DFT results

With PET-OMat-S (machine-learned potential), we obtain for Mo2Ru2CN (Pm) a heat of formation of 0.06 eV per atom.
Calculations on Cu2CdSiSe2Te2 (Fmm2) with DFT-LDA yield a heat of formation of -0.22 eV per atom.
Calculations on ZrAu (P4/nmm) with MACE-MPA-0 (machine-learned potential) yield a heat of formation of -0.51 eV per atom.
With DFT-LDA, we obtain for Zn₂La₂CuAgP₄ (Cm) (remark: doubtful: it includes the strain energy of another functional's geometry) a heat of formation of -0.75 eV per atom.
With DFT (PBEsol), we obtain for Sr2LaRu3O9 (P-3m1) a heat of formation of -1.94 eV per atom.
With PET-OMat-S (machine-learned potential), we obtain for Na₃AgBr₃I (Cm) a heat of formation of -1.28 eV per atom.
Calculations on MoAs₂ (Pa3̄) with DFT (r2SCAN) yield a heat of formation of 0.20 eV per atom.
With optB88-vdW, we obtain for TiRuAl₆ (P4/mmm) (remark: doubtful: it includes the strain energy of another functional's geometry) a heat of formation of -0.34 eV per atom.
With hybrid DFT (HSE06), we obtain for Ga₄PBi₂Sb (R3m) a heat of formation of -0.12 eV per atom.
With PBEsol+D3(BJ), we obtain for Ga₂PSb (I4̄2d) (remark: doubtful: it includes the strain energy of another functional's geometry) a heat of formation of -0.19 eV per atom.
Calculations on Rb₄HICl₂ (Cmmm) with DFT (PBEsol) yield a heat of formation of -1.43 eV per atom.
Calculations on InGaAl2Sb3As (Cm) with DFT-LDA yield a heat of formation of -0.18 eV per atom.